{"formula": "HfVO4", "sg": "C2/m", "xc": "HSE06, on the structure from r2SCAN+U", "electronic contribution to the dielectric constant": 4.18}
{"formula": "YRhO3", "sg": "Pnma", "xc": "HSE06, with r2SCAN's spin-orbit correction", "theoretical absorber energy bandgap (Eg) in the photodiode [eV]": 2.61}
{"formula": "Ag2HgSnTe4", "sg": "I-4", "case": "temperature: 300", "xc": "Boltzmann equation in r2SCAN+rVV10", "remark": "without scattering by electrons", "isotropically averaged lattice contribution to the thermal conductivity at 300 K (vdW-corrected r2SCAN) [W/m·K]": 0.591, "lattice thermal conductivity along the least conductive direction at 300 K (BTE, r2SCAN) [W/m·K]": 0.54, "κL anisotropy (max/min) at 300 K from the r²SCAN phonon BTE": 1.15}
{"formula": "DyPt2Si2", "sg": "P4/nmm", "case": "(101) surface", "xc": "r²SCAN", "surface energy γ [J/m^2]": 1.5}
{"formula": "BaAgScTe3", "sg": "Cmcm", "xc": "r²SCAN", "ΔHf [eV atom⁻¹]": -1.3}
{"formula": "NaB6", "sg": "Pm-3m", "xc": "r2SCAN, harmonic", "r2SCAN wavenumber of the lowest Γ-point optical phonon (negative when imaginary) [1/cm]": 140, "r2SCAN maximum zone-center phonon frequency without the nonanalytic correction [1/cm]": 1304, "softest cell-doubling zone-boundary phonon in r2SCAN (imaginary frequencies given as negative) [1/cm]": 117, "wavenumber of the largest imaginary mode at the r²SCAN level (written as negative, 0 if absent) [1/cm]": 0, "highest phonon frequency calculated with r2SCAN [1/cm]": 1304, "r²SCAN mean phonon frequency [1/cm]": 560}
{"formula": "Ti5C3As2", "sg": "R-3m", "xc": "r²SCAN", "ΔHf [eV atom⁻¹]": -1.0}
{"formula": "SrAu2SiSe4(0 0 1) surface", "sg": "I222", "xc": "r2SCAN+rVV10", "surface energy γ [J/m^2]": 0.2}
{"formula": "Y6In2O", "sg": "Fm-3m", "xc": "r²SCAN", "remark": "the magnetic order is undecided", "largest atomic magnetic moment [μ_B]": 0.18, "magnetic polarization J [T]": 0.18, "absolute spin polarisation at the Fermi level [%]": 62, "energy advantage of parallel spin alignment over the best alternative arrangement [meV per magnetic atom]": 1}
{"formula": "K2PdP2", "sg": "Cmcm", "xc": "HSE06", "theoretical energy band gap [eV]": 1.8}
{"formula": "MoTeSe", "sg": "P-3m1", "xc": "r2SCAN+D4", "bulk modulus B [GPa]": 42}
{"formula": "Mg2HgF6(10-12) surface", "sg": "P-31m", "xc": "r²SCAN", "surface energy γ [J/m^2]": 0.7}
{"formula": "La3AlO6", "sg": "Ia-3", "xc": "HSE06", "net magnetization [Bohr magnetons per atom]": 0.0}
{"formula": "Ni2CrSe4", "sg": "C2/m", "case": "gap: HSE06, wavelength: 365, period: 100, width: 30, height: 150", "xc": "Meep, on r2SCAN", "ER of the wire-grid polarizer (WGP) at 365 nm [dB]": 21.2, "transmission of the wire grid at 365 nm [%]": 65}
{"formula": "beta-HfMo2O8", "sg": "C2/c", "xc": "the Bethe-Salpeter equation for an X-ray absorption spectrum (on r2SCAN's bands)", "remark": "at one of O's 4 sites", "BSE-calculated cross-section σ at the first peak of the oxygen K-edge NEXAFS spectrum [Mb]": 1.23}
{"formula": "Ba3GeO4(3 1 0) surface", "sg": "Pmn2_1", "xc": "r²SCAN", "remark": "perhaps lowered by a distortion", "surface energy γ [J/m^2]": 0.4}
{"formula": "Ti3SnN2(10-11) surface", "sg": "P6_3/mmc", "xc": "r²SCAN", "surface energy γ [J/m^2]": 1.4}
{"formula": "yttrium oxyorthogermanate (Y2GeO5)", "sg": "C2/c", "xc": "the Bethe-Salpeter equation for an X-ray absorption spectrum (on r2SCAN's bands)", "remark": "at one of O's 5 sites", "BSE-calculated cross-section σ at the first peak of the oxygen K-edge NEXAFS spectrum [Mb]": 2.05}
{"formula": "TlBa2TaO6(1 0 0) surface", "sg": "Fm-3m", "xc": "r²SCAN", "surface energy γ [J/m^2]": 1.1}
{"formula": "Sr3ScCrO6", "sg": "R-3c", "case": "temperature: 300, mass of: Cr, mass: 192.0", "xc": "Boltzmann equation in r2SCAN+U, with Cr's mass set to 192", "remark": "without scattering by spins", "orientation-averaged phonon thermal conductivity at 300 K from the Boltzmann transport equation using r²SCAN+U and a modified mass for one element [W/m·K]": 6.80, "phonon thermal conductivity κph in the best heat-conducting direction at 300 K with the mass of one atomic species altered (Boltzmann transport, r2SCAN with a Hubbard U correction) [W/m·K]": 9.63, "lowest directional κL at 300 K (r2SCAN+U, phonon BTE, one element's mass altered) [W/m·K]": 5.38, "ratio of highest to lowest directional lattice thermal conductivity at 300 K from the Boltzmann transport equation with r2SCAN+U and a modified atomic mass for one element": 1.79, "average isotopically pure lattice thermal conductivity at 300 K (BTE, r2SCAN+U, atomic mass of one element modified) [W/m·K]": 6.83, "r²SCAN+U phonon BTE thermal conductivity in the a direction at 300 K with a modified mass for one atomic species [W/m·K]": 5.38}
{"formula": "Mn3Pd7", "sg": "C2/m", "case": "(40-1) surface", "xc": "r²SCAN", "surface energy γ [J/m^2]": 1.8}
{"formula": "Ca4Co3C5", "sg": "P-1", "xc": "time-dependent r2SCAN", "TDDFT principal electron energy-loss peak position [eV]": 16.0}
{"formula": "InGeS3", "sg": "P-31m", "xc": "HSE06", "theoretical min. direct gap [eV]": 2.65}
{"formula": "Na5Pd2Tl5(3 1 2) surface", "sg": "C2/m", "xc": "r²SCAN", "surface energy γ [J/m^2]": 0.2}